Computed values

Task: estimate the HSE06 result for Mg2SnSe4 (I-42m).
Answer: formation energy -1.0 eV/atom

Task: estimate the r2SCAN+rVV10 result for PtCu3Al4 (P4/mmm).
Answer: formation energy -0.4 eV/atom

Q: What does OFR2 give for Hf5AlC2 (P-6m2) (remark: doubtful: it includes the strain energy of another functional's geometry)?
A: The formation energy is -0.7 eV/atom.

Task: estimate the r2SCAN result for La3AuGa2 (P4/mmm).
Answer: formation energy -0.7 eV/atom

Q: What does PET-OMat-S (machine-learned potential) give for CaLaRu4P4 (Cmmm)?
A: The formation energy is -1.0 eV/atom.

Task: estimate the LDA result for Sr2SCl2 (R-3m).
Answer: formation energy -2.8 eV/atom

Q: What does r2SCAN+rVV10 give for Nb3Te2 (I4/mmm) (remark: doubtful: it includes the strain energy of another functional's geometry)?
A: The formation energy is -0.4 eV/atom.

Task: estimate the PET-OMat-S (machine-learned potential) result for ordered Na0.5Li0.5CaAs0.5P0.5 (Pmm2) (periodic 1/1 multilayer).
Answer: formation energy -0.9 eV/atom